DFT results

We ran r2SCAN on YHf₂Zr (Pmm2) and found that its lattice constant a is 3.298 Å, its b-axis lattice constant is 5.186 Å and its lattice parameter c is 5.764 Å.

When SnGeSeTe (Pmc2₁) is calculated with GLLB-SC, the calculated minimum direct band gap is 0.965 eV.

When the (010) surface plane of strontium magnesium tetrafluoride (SrMgF₄) (Cmc2₁) (7.4 Å thick layer) is calculated with LDA, the IP is 8.11 eV.

We ran PBE on a neutral carbon antisite on the germanium site in Si₃C₂Ge (C2) (36-site supercell) and found that its avg. 1NN radial relaxation around the defect (+ outward, − inward) is -0.314 Å and its largest host-atom relaxation distance is 0.365 Å.

When the (110) surface plane of VTaC₂ (P4/mmm) (8.7 Å thick layer) is calculated with PBEsol (remark: doubtful: it includes the strain energy of another functional's geometry), the γ_surf is 1.64 J/m2.

We ran vdW-DF on the (10-10) surface of hcp Tc (P63/mmc) (9.4 Å film) and found that its E_vac − EF is 4.12 eV. Measurements on Tc (P63/mmc) find a work function of 4.88 eV (polycrystal).

When a neutral vacant arsenic site in CuAu-type InGaAs₂ (32-atom supercell, referenced to the pure elements) is calculated with PET-OMat-S (machine-learned potential), the energy of formation is 2.12 eV.

We ran PBE on the (010) surface plane of SnGe₄Si (Imm2) (6.2 Å thick hydrogen-passivated film) and found that its calculated energy gap is 1.00 eV.

When the (110) surface plane of GeSiO₄ (C222₁) (10.0 Å thick layer) is calculated with HSE06@PBE, the IP is 9.43 eV.

We ran LDA on a sheet of PtCdSb3 (I4mm) (1 layer) (remark: doubtful) and found that its E_vac − EF is 4.55 eV.

When the (100) surface of IrCoGeSi (P21) (18.4 Å film) is calculated with PBEsol, the E_vac − EF is 4.65 eV.

We ran SevenNet-l3i5 (machine-learned potential) on LiBiO3 (R-3) and found that its volume per atom is 13.1 Å³/atom.

When a free-standing 2D crystal of 2H-molybdenum(IV) telluride (1L) is calculated with rev-vdW-DF2, the cleavage energy is 0.34 J/m2.

When a free-standing 2D crystal of 1T-titanium(IV) selenide (P3̄m1) (1L) is calculated with LDA, the E_vac − EF is 5.45 eV.

When the (001) surface plane of B1 aluminium nitride (10.1 Å thick layer) is calculated with PBEsol, the IP is 4.85 eV. In experiments on AlN (P63mc), the ionisation energy is 9.5 eV (air-exposed epitaxial film, unchanged after sputter and anneal, synchrotron ARUPS).

When YInScAlN4 (Cm) is calculated with PBEsol (remark: doubtful: the cell and its end members may not have kept one structure), the E_mix (ref. In₂ScAlN₄ and Y₂ScAlN₄, both Cm) is 32.39 meV/atom.